DFT results

According to vdW-DF3-opt2, Sc2Ru3Al [Cmmm] has a formation energy from the elements of -0.6 eV atom⁻¹.

At the HSE06 level, Sc6RhAs2 [P-62m] (remark: doubtful: it includes the strain energy of another functional's geometry) shows a formation energy from the elements of -1.0 eV atom⁻¹.

At the PET-OMat-S+D3(BJ) (machine-learned potential) level, Sc2BiSbTe6 [Pm] shows a formation energy from the elements of -0.7 eV atom⁻¹.

At the HSE06 level, YRuRhSn [F-43m] (remark: doubtful: it includes the strain energy of another functional's geometry) shows a formation energy from the elements of -0.8 eV atom⁻¹.

According to PBEsol, Hf2TaRu [P4/mmm] has a formation energy from the elements of -0.3 eV atom⁻¹.

At the PBEsol level, ordered BaVNiAs0.5P1.5 [C2] shows a formation energy from the elements of -0.9 eV atom⁻¹.

At the HSE06 level, Ti4P5 [I4/m] (remark: doubtful: it includes the strain energy of another functional's geometry) shows a formation energy from the elements of -1.0 eV atom⁻¹.

At the PBEsol level, Y2ZnSn [P21/m] shows a formation energy from the elements of -0.6 eV atom⁻¹.

According to RPA@r2SCAN, Mo3Sb [Pm-3n] has a formation energy from the elements of 0.0 eV atom⁻¹.

According to r2SCAN, LaCrF6 [Fm-3m] has a formation energy from the elements of -3.7 eV atom⁻¹.

According to r2SCAN, LaYNiCu [F-43m] has a formation energy from the elements of -0.2 eV atom⁻¹.

According to LDA, Hf2CoAu [P21/m] (remark: doubtful: it includes the strain energy of another functional's geometry) has a formation energy from the elements of -0.5 eV atom⁻¹.

According to r2SCAN-L, Sc2Pt5Ge [Pbam] (remark: doubtful: it includes the strain energy of another functional's geometry) has a formation energy from the elements of -0.9 eV atom⁻¹.

According to r2SCAN, Ti6CoCu5 [Cmm2] has a formation energy from the elements of -0.1 eV atom⁻¹.

According to PET-OMat-S (machine-learned potential), Ga5BN6 [P-62m] (remark: doubtful: it includes the strain energy of another functional's geometry) has a formation energy from the elements of -0.2 eV atom⁻¹.

At the HSE06 level, FeNi2W [P4/mmm] (remark: doubtful: it includes the strain energy of another functional's geometry) shows a formation energy from the elements of 0.5 eV atom⁻¹.